According to G0W0@ωB97X-D3(BJ)//ωB97X-D3(BJ), gaseous Sn(O2CH)2 (name: bis(formato)tin) has a vertical ionization energy from occupied level 1 (counted from the HOMO, degenerate levels as one) of 9.8 eV.
According to r2SCAN on r2SCAN+rVV10 geometries, an S atom (bonded to 2 H, and to Si of the surface) of intact adsorbed H2S on adsorbate-free (100) surface of Si0.5Ge0.5 with p(2×2)-ordered tilted dimers (adsorbed at a surface density of 0.82 × 10¹⁴ per cm²) (remark: one random arrangement of the alloy; at best metastable, as a reacted form is lower) has a ground-state QTAIM charge of S of -0.14 e, a Q_Bader of S (final state, incl. core-hole charge) of -0.19 e and a change in adsorbate Bader electron population from the ground state to the core-hole state (overestimates electron transfer) of 0.53.
At the r2SCAN on r2SCAN+rVV10 geometries level, a surface O atom (bonded to H and 2 Al, and to Hf of the adsorbate; donating 2 H bonds to O; 0.1 Å above the adsorbate-free surface's top heavy atom) beside the adsorbed product of the step O-H* + HfI4 → O-HfI3* + HI on hydroxylated α-Al2O3(0001) surface with 15.3 bridging OH groups per nm² (adsorbed at a surface density of 0.73 × 10¹⁴ per cm²) (remark: the product may have lower forms) shows a ground-state QTAIM charge of O of -1.49 e and a Q_Bader of O (final state, incl. core-hole charge) of -0.93 e.
At the DFT (LDA) level, an NbOI2-type monolayer of TaOClI (Cl and I on alternate bridges, with the metals paired across Cl) (in a form with the metals paired across the other halogen, from a polar start, on its own relaxed lattice) (remark: not checked against measurements; it has no polar well) shows an E_tot − E_tot(polar) of 63.30 meV per 8-atom cell.
According to ωB97M-V//ωB97X-D3(BJ), the reactant complex of the gas-phase abstraction W((CH3)3CN)2(N(CH3)2)2 + OH → W((CH3)3CN)2(CH3NCH2)(N(CH3)2) + H2O (S = 1/2) (remark: not checked against measurements) has a 298 K enthalpy referenced to the isolated reactants of -165.0 kJ/mol.
At the ωB97X-D3(BJ) level, the reaction of SiH2Cl2 with HBr to form SiH2BrCl and HCl in the gas phase shows an internuclear separation of the reacting Si–Cl bond in the first reactant of 2.04 Å, a MBO(Si–Cl) for the reacting bond in the first reactant of 1.18, a q_Hirshfeld(Si) in the first reactant of 0.35 e, a H–Br bond length (reacting bond, second reactant) of 1.42 Å and a BO_Mayer(H–Br) of the reacting bond in reactant 2 of 0.99.
At the DFT-r2SCAN level, the 13 non-hydroxyl O atoms (those within 4 Å of the defect) at interstitial H (charge -1; as a hydroxyl; nearest metals Ga at 2.5 Å, In at 2.6 Å, In at 2.6 Å, Ga at 2.6 Å and In at 3.1 Å) in amorphous In-Ga-Zn oxide (In:Ga:Zn = 3:1:1) (remark: not checked against measurements; a learned potential made the glass; metals trap two of the electrons, and in HSE06 such forms are almost never as stable as charge +1; without the cell's charged background, about 0.2 eV higher per unit of positive charge) shows a mean initial-state chemical shift in O 1s binding energy with respect to the same sites in the defect-free host of 0.29 eV.
At the rev-vdW-DF2 level, Al(CH3CH(CH2)CH3)I2 adsorbed on Al/Cu-terminated θ-CuAl2(101) (remark: some starts fell apart, so it may be short-lived) shows a change in zero-point vibrational energy (ZPVE) upon adsorption of -0.01 eV, a net Bader charge of the adsorbate of -0.23 e, an adsorbate-induced work function change, one adsorbate per 1.41 nm² of -0.10 eV and a highest harmonic wavenumber of the adsorbate of 2996 cm-1.